Task: estimate the optB88-vdW//rev-vdW-DF2 result for Al(CH₃)₃ on the Al/Co-terminated (110) surface of CoAl at an initial CH₃ coverage of 6.6 nm⁻² (0.91 nm² cell) (remark: the same calculation in rev-vdW-DF2 missed its lab check on clean surfaces).
Answer: adsorption energy ΔE_ads (exothermic negative) -0.68 eV

Task: estimate the rev-vdW-DF2 result for MoH2Cp2 adsorbed on Si-terminated tetragonal MoSi2(112) precovered with 19.4 Mo per nm² (1.65 nm² cell) (remark: this method missed its lab check on clean surfaces; an adsorbate's ring lies on the surface, and has nearly left its metal; an adsorbed state may be short-lived).
Answer: adsorption energy ΔE_ads (exothermic negative) -4.43 eV

Q: What does RPBE//rev-vdW-DF2 give for SiH₄ adsorbed on the Si-terminated Mo₃Si(110) surface pre-covered by 17.7 F nm⁻² (1.35 nm² cell) (remark: the same calculation in rev-vdW-DF2 missed its lab check on clean surfaces; the surface itself rearranges; it may split as it lands)?
A: The adsorption energy ΔE_ads (exothermic negative) is 0.08 eV.

Q: What does RPBE-D3//r2SCAN+rVV10 give for GeH4 adsorbed on Ge(100)-(2×1), with one OH and one H on each dimer, and every OH on the same side of the row (coverage 0.78 per nm², intact) (remark: not checked against measurements)?
A: The adsorbate binding energy E_b (more negative = stronger binding) is -0.26 eV.

Task: estimate the RPBE-D3//r2SCAN+rVV10 result for AsH₃ adsorbed on the clean p(2×2) Si₀.₅Ge₀.₅(100) surface with buckled dimers (coverage 0.82 per nm², intact) (remark: the same calculation in r2SCAN+rVV10 missed its lab check; one random arrangement of the alloy; at best metastable, as a reacted form is lower in r2SCAN+rVV10).
Answer: adsorbate binding energy E_b (more negative = stronger binding) -0.73 eV

Q: What does r2SCAN+rVV10//rev-vdW-DF2 give for atomic F adsorbed on Rh(111) precovered with 9.9 F per nm² (1.01 nm² cell) (remark: the same calculation in rev-vdW-DF2 missed its lab check on clean surfaces; the slab's lower magnetic state isn't used)?
A: The adsorption energy ΔE_ads (exothermic negative) is -3.00 eV and the ΔΔE_ads vs. clean surface (positive = weaker binding) is 0.75 eV.

Q: What does r2SCAN+rVV10//rev-vdW-DF2 give for Al(iPr-amd)(CH3)2 adsorbed on Al/Cu-terminated θ-CuAl2(101) (iPr-amd: N,N'-diisopropylacetamidinate) (remark: the same calculation in rev-vdW-DF2 missed its lab check)?
A: The adsorption energy ΔE_ads (exothermic negative) is -1.15 eV and the ΔE_f [Al(s), CH₄(g), NH₃(g), H₂(g) reference] is 6.50 eV.

Task: estimate the rev-vdW-DF2//r2SCAN+rVV10 result for MeOH adsorbed on hydroxylated tetragonal SrTiO3(001), SrO-ended, with 3.3 OH that bridge two Sr and 3.3 lattice OH per nm² (coverage 0.83 per nm², intact) (remark: not checked against measurements; the real surface's reconstruction is left out; the surface is metastable, as it has a lower form).
Answer: adsorbate binding energy E_b (more negative = stronger binding) -0.96 eV

Q: What does rev-vdW-DF2 give for atomic I adsorbed on Ru/Si-terminated CsCl-type RuSi(110) precovered with 12.3 O per nm² (0.97 nm² cell) (remark: this method missed its lab check on clean surfaces; the surface itself rearranges; the layer rearranges into a lower form than its reference; the layer has a lower arrangement that the search missed; the search may have missed a lower arrangement of the layer; may include a further rebuilding of the surface)?
A: The adsorption energy ΔE_ads (exothermic negative) is -2.28 eV and the ΔΔE_ads vs. clean surface (positive = weaker binding) is 0.44 eV.

Task: estimate the optB88-vdW//rev-vdW-DF2 result for Ni(iPr-dad)2 adsorbed on Al/Ni-terminated NiAl(110) precovered with 1.8 CH3CH(CH2)CH3 per nm² (1.64 nm² cell, iPr-dad: 1,4-diisopropyl-1,4-diazabutadiene) (remark: the same calculation in rev-vdW-DF2 missed its lab check on clean surfaces).
Answer: adsorption energy ΔE_ads (exothermic negative) -1.59 eV and ΔΔE_ads vs. clean surface (positive = weaker binding) -0.20 eV

Task: estimate the vdW-DF2 result for ZnEt2 adsorbed on Cu(100), with half a layer of Cl in fourfold hollows (c(2×2)) (coverage 0.99 per nm², intact) (remark: not checked against measurements).
Answer: adsorbate binding energy E_b (more negative = stronger binding) -0.53 eV

Q: What does rev-vdW-DF2 give for atomic Cl adsorbed on Si-terminated PtSi(011) (axes b < a < c) precovered with 15.8 Si per nm² (1.58 nm² cell) (remark: this method missed its lab check on clean surfaces; the surface itself rearranges; the layer rearranges into a lower form than its reference; the search may have missed a lower arrangement of the layer)?
A: The adsorption energy ΔE_ads (exothermic negative) is -3.83 eV and the ΔΔE_ads vs. clean surface (positive = weaker binding) is -0.01 eV.

Q: What does r2SCAN+rVV10 give for SiHMe3 adsorbed on θ-TaN(0001), with a full layer of NH in the places of the next N (coverage 1.12 per nm², intact) (remark: not checked against measurements; an idealized termination)?
A: The adsorbate binding energy E_b (more negative = stronger binding) is -0.45 eV.

Task: estimate the r2SCAN+rVV10//rev-vdW-DF2 result for I2* on Si-terminated RhSi(011) (MnP prototype, b < a < c) at a preadsorbed F coverage of 17.7 nm⁻² (1.58 nm² cell) (remark: the same calculation in rev-vdW-DF2 missed its lab check on clean surfaces; the surface itself rearranges; an adsorbed state may be short-lived; only a state on top of the layer, and a chemisorbed one may have been missed; the layer has a lower arrangement that the search missed; may include a further rebuilding of the surface).
Answer: adsorption energy ΔE_ads (exothermic negative) -0.37 eV

Q: What does rev-vdW-DF2//r2SCAN+rVV10 give for SiMe3(NHSiMe3) adsorbed on bare rutile SnO2(110) (coverage 0.78 per nm², intact) (remark: not checked against measurements; depends on the slab's thickness; at best metastable, as a reacted form is lower in r2SCAN+rVV10)?
A: The adsorbate binding energy E_b (more negative = stronger binding) is -1.77 eV.

Q: What does rev-vdW-DF2 give for Al(C2H5)2(CH3O) adsorbed on Al-terminated D023-ZrAl3(110) (remark: this method missed its lab check; some starts fell apart, so it may be short-lived)?
A: The adsorption energy ΔE_ads (exothermic negative) is -2.08 eV and the ΔE_f [Al(s), CH₄(g), H₂O(g), H₂(g) reference] is 1.18 eV.